Simulation summary

[HISS] triclinic CsSeO₄ in P-1: cell volume per atom = 21 A^3/atom
[PBEsol on HSE06 bands + SOC] rhombohedral indium gallium zinc oxide in R3m: electron mobility (directional average, 300 K) = 329.2 cm² V⁻¹ s⁻¹, mobility of electrons within the basal plane at T = 300 K = 348.4 cm² V⁻¹ s⁻¹, c-axis electron mobility at 300 K = 290.7 cm² V⁻¹ s⁻¹, 300 K electron mobility averaged within the strain plane = 319.6 cm² V⁻¹ s⁻¹, out-of-plane component of the electron mobility μn under in-plane strain (300 K) = 348.4 cm² V⁻¹ s⁻¹ [expt.: InGaZnO4 (amorphous): electron mobility = 10 cm²/(V s) (298 K, film deposited at room temperature), electron mobility = 2.5 cm²/(V s) (Hall mobility, low-quality film (low laser fluence), as deposited, 3-5e19 carriers per cm3)]
[DFT-r2SCAN] RbFeSe2 in C2/c, -0.8% biaxial strain in the (010) plane: magnetization M = 0.0 μ_B/atom
[DFT-PBEsol] Cd7S2Se2Te3 in R3m: elastic tensor component C44 = 12.68 GPa, Hill-averaged Poisson ratio = 0.361, polycrystalline longitudinal sound velocity = 3.479 km/s, isotropic aggregate VS = 1.622 km/s, θD from elastic constants = 175.8 K
[DFT-r2SCAN] tetragonal CdAg₂TiS₄ in I-4, lattice fixed to that of MgAg₂TiS₄: lowest q = 0 optical phonon frequency ν_opt (minus sign if imaginary) = 23.65 cm^-1, direction-averaged optical dielectric constant = 7.358, long-wavelength index of refraction (isotropic average) = 2.713
[AM05] monoclinic SrCa₄CdS₆ in C2/m, lattice fixed to that of SrCa₄CdSe₆: theoretical Eg = 2.1 eV
[DFT-r2SCAN] tetragonal MoNi₂Zn in P4/mmm: DOS near EF (about ±0.2 eV) = 0.698 states/eV per atom, avg. Fermi velocity vF = 3.646 10⁵ m/s
[r²SCAN+D3(BJ)-ATM] CaS2 in C2/c (remark: doubtful): harmonic mean of the directional hole effective masses = 1.125 m_0